PBEsol (partly with r2SCAN force constants) + T-matrix predicts that interstitial F in 4H-SiC (space group P63mc) (4H polytype, charge +1) (remark: not checked against measurements; the defect's scattering is probably a little low; a charged defect's resonance can depend on the cell's size; rough, as an atom is too loosely held to be harmonic) has a lowest resonant phonon-scattering frequency (sharp or broad, from the scattering phase shifts) of 2.1 THz.

HSE06 (partly with r2SCAN force constants) + T-matrix predicts that Mn substituting for Mg in MgO (uncharged, 5 unpaired e⁻) (remark: not checked against measurements; leaves out scattering by the defect's spin or reorientation) has a lowest resonant phonon-scattering frequency (sharp or broad, from the scattering phase shifts) of 6.2 THz.

r2SCAN + T-matrix gives Ta substituting for B in BN (space group F-43m) (uncharged, 2 unpaired e⁻) (remark: not checked against measurements; leaves out scattering by the defect's spin or reorientation) a lowest resonant phonon-scattering frequency (sharp or broad, from the scattering phase shifts) of 2.9 THz.

HSE06 (partly with r2SCAN force constants) + T-matrix gives Hf on Al's site in wurtzite AlN (space group P63mc) (charge +1) (remark: not checked against measurements; the defect's scattering is probably a little low; a charged defect's resonance can depend on the cell's size) a lowest resonant phonon-scattering frequency (sharp or broad, from the scattering phase shifts) of 3.1 THz.

PBEsol (partly with r2SCAN force constants) + T-matrix predicts that interstitial H in monoclinic HfO2 (space group P21/c) (charge +1) (remark: not checked against measurements; the defect's scattering is probably a little low; a charged defect's resonance can depend on the cell's size; the host's anharmonic force constants fit less well than usual) has a lowest resonant phonon-scattering frequency (sharp or broad, from the scattering phase shifts) of 7.9 THz.

HSE06 (partly with r2SCAN force constants) + T-matrix predicts that Bi substituting for Ga in GaN (charge-neutral) (remark: not checked against measurements) has a lowest resonant phonon-scattering frequency (sharp or broad, from the scattering phase shifts) of 2.0 THz.

HSE06 (partly with r2SCAN force constants) + T-matrix predicts that the As vacancy in InAs (in the q = +1 charge state) (remark: not checked against measurements; the defect's scattering is probably a little low; a charged defect's resonance can depend on the cell's size; a lower structure may have been missed; this charge state may not be the stable one) has a lowest resonant phonon-scattering frequency (sharp or broad, from the scattering phase shifts) of 1.1 THz.

PBEsol (partly with r2SCAN force constants) + T-matrix gives Sb substituting for Al in corundum (Al2O3) (in the q = +2 charge state) (remark: not checked against measurements; the defect's scattering is probably a little low; a charged defect's resonance can depend on the cell's size) a lowest resonant phonon-scattering frequency (sharp or broad, from the scattering phase shifts) of 5.1 THz.

PBEsol (partly with r2SCAN force constants) + T-matrix predicts that Zn in an interstitial position in cubic diamond (C) (in the q = +2 charge state) (remark: not checked against measurements; from a small supercell, whose images affect the defect strongly) has a lowest resonant phonon-scattering frequency (sharp or broad, from the scattering phase shifts) of 4.0 THz.

PBEsol (partly with r2SCAN force constants) + T-matrix predicts that Li in an interstitial position in Ge (in the q = +1 charge state) (remark: not checked against measurements; the host's gap nearly or wholly closes in this functional) has a lowest resonant phonon-scattering frequency (sharp or broad, from the scattering phase shifts) of 3.3 THz.

PBEsol (partly with r2SCAN force constants) + T-matrix predicts that Bi substituting for Ge in zinc-blende GeSi (ordered structure, +1 charge state) (remark: not checked against measurements; the real, disordered material conducts heat much less well) has a lowest resonant phonon-scattering frequency (sharp or broad, from the scattering phase shifts) of 1.8 THz.

HSE06 (partly with r2SCAN force constants) + T-matrix gives vanadium substituting for Sn in rutile SnO2 (in the q = +1 charge state) (remark: not checked against measurements; the defect's scattering is probably a little low; a charged defect's resonance can depend on the cell's size; the change in the bonds probably reaches beyond the atoms calculated; rough, as an atom is too loosely held to be harmonic) a lowest resonant phonon-scattering frequency (sharp or broad, from the scattering phase shifts) of 0.83 THz.

PBEsol (partly with r2SCAN force constants) + T-matrix gives Sb substituting for In in ZnInGaO4 (space group R3m) (ordered structure, +2 charge state) (remark: not checked against measurements; the defect's scattering is probably a little low; a charged defect's resonance can depend on the cell's size; the real, disordered material conducts heat much less well) a lowest resonant phonon-scattering frequency (sharp or broad, from the scattering phase shifts) of 2.4 THz.

PBEsol (partly with r2SCAN force constants) + T-matrix gives Ga on In's site in wurtzite InN (space group P63mc) (neutral) (remark: not checked against measurements; the host's gap nearly or wholly closes in this functional) a lowest resonant phonon-scattering frequency (sharp or broad, from the scattering phase shifts) of 4.6 THz.

r2SCAN + T-matrix predicts that Cd on Ga's site in beta-Ga2O3 (space group C2/m) (octahedral Ga site, charge -1) (remark: not checked against measurements; the defect's scattering is probably a little low; a charged defect's resonance can depend on the cell's size) has a lowest resonant phonon-scattering frequency (sharp or broad, from the scattering phase shifts) of 2.5 THz.

r2SCAN + T-matrix predicts that O in an interstitial position in β-Si3N4 (charge-neutral) (remark: not checked against measurements; this method makes the pure crystal's conductivity far too high) has a lowest resonant phonon-scattering frequency (sharp or broad, from the scattering phase shifts) of 5.8 THz.

HSE06 (partly with r2SCAN force constants) + T-matrix gives P substituting for As in AlAs (charge-neutral) (remark: not checked against measurements) a lowest resonant phonon-scattering frequency (sharp or broad, from the scattering phase shifts) of 4.4 THz.

PBEsol (partly with r2SCAN force constants) + T-matrix gives N substituting for As in GaAs (charge-neutral) (remark: not checked against measurements) a lowest resonant phonon-scattering frequency (sharp or broad, from the scattering phase shifts) of 3.2 THz.

PBEsol (partly with r2SCAN force constants) + T-matrix gives F on As's site in cubic BAs (space group F-43m) (charge -1, 1 unpaired electron, F relaxed off the site) (remark: not checked against measurements; leaves out scattering by the defect's spin or reorientation) a lowest resonant phonon-scattering frequency (sharp or broad, from the scattering phase shifts) of 3.1 THz.

PBEsol (partly with r2SCAN force constants) + T-matrix gives a vacancy on In's site in bixbyite In2O3 (space group Ia-3) (C2-symmetric In site, charge -3) (remark: not checked against measurements; the defect's scattering is probably a little low; a charged defect's resonance can depend on the cell's size; the change in the bonds probably reaches beyond the atoms calculated; a lower structure may have been missed; this charge state may not be the stable one) a lowest resonant phonon-scattering frequency (sharp or broad, from the scattering phase shifts) of 4.6 THz.

r2SCAN + T-matrix gives C on Sb's site in AlSb (space group F-43m) (charge -1) (remark: not checked against measurements; the defect's scattering is probably a little low; a charged defect's resonance can depend on the cell's size) a lowest resonant phonon-scattering frequency (sharp or broad, from the scattering phase shifts) of 3.1 THz.

PBEsol (partly with r2SCAN force constants) + T-matrix gives H in an interstitial position in zinc-blende AlP (space group F-43m) (in the q = -1 charge state) (remark: not checked against measurements; the defect's scattering is probably a little low; a charged defect's resonance can depend on the cell's size; rough, as an atom is too loosely held to be harmonic) a lowest resonant phonon-scattering frequency (sharp or broad, from the scattering phase shifts) of 0.71 THz.